Computed values

Calculations on the (100) surface of ZrTaRu in I4mm (11.1 Å film) with r²SCAN yield a work function φ of 3.86 eV.
Calculations on the intermetallic Ru2Ni2Cu3(11-20) surface in #160 (d_slab = 3.9 Å) with HISS (remark: doubtful) yield a work function φ of 4.24 eV.
Calculations on the (100) face of LaCoSb2 (lanthanum cobalt antimonide) in #129 (d_slab = 6.5 Å) with GGA-PBEsol yield a work function φ of 3.61 eV.
Calculations on the intermetallic Cu4ZnAl(010) surface in #12 (d_slab = 7.0 Å) with r²SCAN yield a work function φ of 4.40 eV.
With r²SCAN, we obtain for the intermetallic AuSn(010) surface in #62 (d_slab = 10.7 Å) a work function φ of 4.41 eV.
Calculations on a sheet of Pt3TaTeSe7 in Pm (1 layer) with DFT-LDA (remark: doubtful) yield a work function φ of 4.84 eV.
With HSE, we obtain for the (110) surface of CaAgGa4 in C2/m (15.3 Å film) a work function φ of 3.81 eV.
With HSE, we obtain for a (100) thin film of SrPd2Si2 (strontium palladium silicide) (thickness ≈ 8 Å, Pt substituted for the outermost Pd) a work function φ of 3.89 eV.